* Pt2SrAs2 (space group I4/mmm): SCAN+rVV10 electronic DOS in a window of about ±0.2 eV centered on the Fermi energy 0.419 states/eV per atom
* ordered Ta1.5Nb0.5Cr (space group P4/mmm): MS-PBEl electronic DOS in a window of about ±0.2 eV centered on the Fermi energy 1.027 states/eV per atom
* Ta3Co2In3 (space group P-62m): v2-sregTM electronic DOS in a window of about ±0.2 eV centered on the Fermi energy 0.341 states/eV per atom, spin polarization near the Fermi level -26.93 %, highest spin moment of any atom 0.969 μB
* CaPdAlSi2 (space group I-4m2), +3.6% biaxial strain in the (100) plane, other dimensions held: DFT (r2SCAN) electronic DOS in a window of about ±0.2 eV centered on the Fermi energy 0.210 states/eV per atom, energy difference ΔE with respect to the unstrained lattice 32.75 meV/atom, average in-plane stress (tensile positive) 7.613 GPa
* InTi (space group P4/mmm): AM05 electronic DOS in a window of about ±0.2 eV centered on the Fermi energy 0.854 states/eV per atom, avg. Fermi velocity v_F 3.522 10⁵ m/s
* GaBa5 (space group P4/mmm): AM05 electronic DOS in a window of about ±0.2 eV centered on the Fermi energy 1.472 states/eV per atom
* CoMn2Ge (space group F-43m): MS-PBEl electronic DOS in a window of about ±0.2 eV centered on the Fermi energy 1.074 states/eV per atom, avg. Fermi velocity v_F 2.535 10⁵ m/s, spin polarization near the Fermi level -55.42 %, highest spin moment of any atom 3.382 μB
* AuB (space group I4/mmm): BLYP electronic DOS in a window of about ±0.2 eV centered on the Fermi energy 0.285 states/eV per atom, avg. Fermi velocity v_F 9.660 10⁵ m/s
* AlMo2 (space group I4/mcm): r²SCAN+rVV10 electronic DOS in a window of about ±0.2 eV centered on the Fermi energy 0.676 states/eV per atom
* PtRu2 (space group I4/mmm): optB86b-vdW electronic DOS in a window of about ±0.2 eV centered on the Fermi energy 0.905 states/eV per atom, avg. Fermi velocity v_F 5.322 10⁵ m/s, orientationally averaged unscreened plasma frequency 7.591 eV, basal-plane Drude plasma energy ħω_p 8.330 eV, Drude ħω_p (c-axis component) 5.839 eV, product of resistivity and electron mean free path, averaged over directions 5.420 10⁻¹⁶ Ω m²
* Pt5Mg (space group Cmmm): mBEEF electronic DOS in a window of about ±0.2 eV centered on the Fermi energy 0.746 states/eV per atom
* NiZrTi2 (space group P4/mmm): HISS electronic DOS in a window of about ±0.2 eV centered on the Fermi energy 0.664 states/eV per atom, avg. Fermi velocity v_F 3.264 10⁵ m/s